DFT results

gaseous Pt(MeCp)(CH3)I2 | ωB97X-D3(BJ) | total dipole moment 6.83 D
cubic Y2O3, germanium-fluorine pair (Ge_Y–F_O), charge -1, spin 1/2, on the Y site with 6 O at a mean 2.28 Å, about C1 symmetry, nucleus: O with 1 Ge at 1.89 Å and 3 Y at 2.25 to 2.40 Å, 1.89 Å from the atom with the most spin | hybrid DFT (HSE06) | a_iso(¹⁷O) -2.63 MHz | ¹⁷O dipolar hyperfine coupling T (A∥ = a_iso + 2T) -6.64 MHz | ¹⁷O quadrupole coupling constant -2.94 MHz | EFG asymmetry (Vxx − Vyy)/Vzz 0.11 | net spin within the atom's Voronoi cell 0.050 electrons | p-orbital spin population in the atom's PAW sphere 0.025 electrons
reaction Hf(N(CH3)2)3(Cp)* → Hf(N(CH3)2)2(Cp)* + N(CH3)2* on Hf/N-terminated HfN(100) | RPBE//rev-vdW-DF2 (remark: only an estimate, as no saddle converged) | apparent activation energy relative to the gas-phase reactant 0.86 eV
gaseous NbF5(SMe2)⁺, doublet, in loosely held pieces, cation of: (dimethyl sulfide)pentafluoroniobium | ωB97X-D3(BJ) | Hirshfeld atomic charge of Nb 1.19 e | least positive Hirshfeld partial charge among the fluorine atoms -0.28 e | highest Hirshfeld charge on any F atom -0.19 e | Nb Hirshfeld spin population 0.00 | lowest Hirshfeld spin population on a single F atom 0.00 | maximum Hirshfeld atomic spin population for F 0.03